compound, space group, case, method, remark, result
interstitial molecular O2 in low-density amorphous InGaZnO4 (ρ = 5.53 g/cm³), -, "at a site beside a void where it rests at charge 0 as a triplet O2 molecule, with O bonded to no metal, and O bonded to no metal, Fermi level at the conduction band minimum, against O2 gas", r2SCAN, "a learned potential made the glass; not checked against measurements, and a related check on crystals missed; without dispersion; one site in one model; includes a lasting rearrangement of the glass", formation energy (charge -2) -0.43 eV
unsupported 6-cation-layer (001) slab cleaved from ferroelectric o-HfO2 (Pca21), -, "polar axis c, 1×2 cell, with 1 × (OH⁻ added on the positive face and H⁺ added on the negative face) per 52 Å² cell", r2SCAN+rVV10, not checked against measurements, mean bond length of O bound to 2 cations (at the polarization's positive face) 1.97 Å; mean Bader charge of O bound to 2 cations (at the polarization's positive face) -1.24 e; mean bond length of O bound to 3 cations (at the polarization's positive face) 2.09 Å; mean Bader charge of O bound to 3 cations (at the polarization's positive face) -1.33 e; mean bond length of O bound to 4 cations (at the polarization's positive face) 2.25 Å; mean Bader charge of O bound to 4 cations (at the polarization's positive face) -1.37 e
"aqueous conversion of [TiO(HPO4)(H2O)4] (octahedral, singlet, ligand bound by 1 phosphoryl O, protonated at phosphoryl O) to [Ti(H2PO4)(OH)3(H2O)2] (octahedral, singlet, ligand bound by 1 phosphoryl O, protonated at phosphoryl O ×2)", -, "balanced by liquid water; ligand, in any protonation state: phosphate", ωB97M-V/SMD//B3LYP-D4 with 12 explicit outer waters and a learned potential's vibrations, not checked against measurements; unsure by about 10 kJ/mol, standard Gibbs energy change at 25 °C 15.0 kJ/mol
amorphous SiO2 with 4.1 OH per nm², -, "reaction O-[C3H9Si]* + MoCp2H2 → O-MoH(C5H5)2* + [C3H9Si]H (MoCp2H2 = bis(cyclopentadienyl)dihydridomolybdenum) at a full inhibitor layer of (dimethylamino)trimethylsilane (bound by SiMe3(NMe2) + H* → SiC3H9* + C2H7N; 2.8 per nm²), less one molecule per cell,, 1.45 nm² cell", rev-vdW-DF2//r2SCAN+rVV10, not checked against measurements; one patch of a glass that a learned potential made; the slab has a lower form, reaction energy (from the separated reactants to the adsorbed products) 0.86 eV; reaction energy (from the separated reactants to the separated products) 1.47 eV
Al0.25Ga0.75N grown pseudomorphically on GaN(0001), -, Al atom (bonded to 1 H at 1.77 Å and 4 N at 1.92 to 2.00 Å; bonded to the added H; 4.2 Å into the Al0.25Ga0.75N from the interface at the Ga face (0001) of GaN) at interstitial H (charge -1; 4.8 Å into the Al0.25Ga0.75N from the interface at the Ga face (0001) of GaN) in a stack, r2SCAN ΔSCF on HSE06 geometries, atoms' shifts narrowly missed their lab check; one small model of the interface; the alloy is an ordered stand-in; the frozen core made Al's shifts 12% off in test molecules, core-level Al 2p binding-energy shift (relative to the mean line inside the Al0.25Ga0.75N without the defect) -0.58 eV
CH3C(C)CHCCH2* fragmentation step giving CH3C(C)CH* + CH2C* on an Ru(0001) slab, -, -, rev-vdW-DF2, not checked against measurements, reaction energy (each species adsorbed separately) -0.15 eV
c-boron arsenide, -, "V_B center, net spin 3 μB at charge 0 and 2 μB at charge -1", DD-r2SCAN + one-dimensional multiphonon theory with HSE06 coupling, "the spin is unsure; from an extrapolated curve; other routes probably dominate; such values missed their lab check badly, and real capture can be far faster", direct multiphonon capture cross-section at 300 K (hole capture at charge -1) 2.1e-19 cm²
orthorhombic ordered Hf0.5Zr0.5O2, "Cmmm, No. 65", W_i center, DD-RSH-CAM, a lower state may be missing; the carriers may be the host's own; a charge may not be stable; this method missed its lab check, lowest stable charge -4 e
wurtzite AlN with Dy on 25% of the cation sites, -, "stress-free, one quasi-random Al36Dy12N48 cell", LDA, -, longitudinal sound speed along c at open circuit 7.44 km/s
H-capped Si(111) (one H per first-layer Si) functionalized with 0.9 F per nm² by displacement of H, -, "recoil ejection of SiF from the surface, kick along the outward normal to the group SiF as a whole, which has 3 Si-Si bonds to the surface and whose Si lies 1.63 Å below the highest atom, 1.15 nm² cell at 0 K", r2SCAN, Bader's method divides the host's own bonds unreliably, Bader charge of the kicked Si (before the kick) 0.65 e; mean Bader charge of the Si bonded to it (before the kick) 0.02 e
"In-Ga-Zn oxide (amorphous, 1:1:2 metal atomic ratio)", -, "Zn atom (bonded to 4 O; 3.89 Å from the defect) at interstitial H (charge -1; as H on metal; nearest metals Ga at 1.6 Å, Zn at 2.1 Å, Ga at 2.6 Å, Zn at 2.7 Å and Ga at 3.1 Å)", r2SCAN, such values missed their lab check; a learned potential made the glass; usually not the lowest form at this charge, quadrupole coupling C_Q of ⁶⁷Zn 24.6 MHz; field-gradient asymmetry η 0.45
bare W(110), -, "ordered monolayer of the phosphonic acid C11H25O3P (R-PO(OH)2 → RPO3H* + ½ H2, R = undecyl), 3.54 molecules per nm², 1 per cell", rev-vdW-DF2, this kind of calculation missed its lab check; such changes were mostly too negative, change in work function on coating -2.03 eV